Calculated properties

| formula | symmetry | theory | bulk modulus [GPa] |
|---|---|---|---|
| MnPd5In4 | P4/mmm, #123 | r²SCAN | 134 |